Simulation summary

| Formula | Symmetry | Method | Result |
|---|---|---|---|
| tetragonal ordered Sr$_{0.5}$Ca$_{0.5}$F$_2$ | P4/mmm | r2SCAN with spin–orbit coupling | valence-band spin splitting 0.00 meV; VB spin-splitting coefficient α 0.00 eV Å; spin-splitting energy ΔE (CB) 0.00 meV; spin-splitting parameter α of the conduction band 0.00 eV Å |
| monoclinic Ge3 O8 Sr2 | C2/m | r2SCAN with spin–orbit coupling | valence-band spin splitting 0.00 meV; VB spin-splitting coefficient α 0.00 eV Å; spin-splitting energy ΔE (CB) 0.00 meV; spin-splitting parameter α of the conduction band 0.00 eV Å |
| orthorhombic O1 P3 Sr3 Ta1 | Pnma | r2SCAN with spin–orbit coupling | valence-band spin splitting 0.00 meV; VB spin-splitting coefficient α 0.00 eV Å; spin-splitting energy ΔE (CB) 0.00 meV; spin-splitting parameter α of the conduction band 0.00 eV Å |
| triclinic C$_{14}$H$_{11}$N$_3$S$_2$ | P$\bar{1}$ | r2SCAN with spin–orbit coupling | valence-band spin splitting 0.00 meV; VB spin-splitting coefficient α 0.00 eV Å; spin-splitting energy ΔE (CB) 0.00 meV; spin-splitting parameter α of the conduction band 0.00 eV Å |
| monoclinic O7 Ta2 Zn2 | C2/m | r2SCAN with spin–orbit coupling | valence-band spin splitting 0.00 meV; VB spin-splitting coefficient α 0.00 eV Å; spin-splitting energy ΔE (CB) 0.00 meV; spin-splitting parameter α of the conduction band 0.00 eV Å |
| tetragonal Cu1 H4 Li2 Na1 | I$\bar{4}$2m | r2SCAN with spin–orbit coupling | valence-band spin splitting 0.00 meV; spin-splitting energy ΔE (CB) 0.00 meV |
| orthorhombic K1 O4 Sr1 V1 | Pnma | r2SCAN with spin–orbit coupling | valence-band spin splitting 0.00 meV; VB spin-splitting coefficient α 0.00 eV Å; spin-splitting energy ΔE (CB) 0.00 meV; spin-splitting parameter α of the conduction band 0.00 eV Å |
| trigonal Cs2 O8 P2 Sn1 | P$\bar{3}$ | r2SCAN with spin–orbit coupling | valence-band spin splitting 0.00 meV; VB spin-splitting coefficient α 0.00 eV Å; spin-splitting energy ΔE (CB) 0.00 meV; spin-splitting parameter α of the conduction band 0.00 eV Å |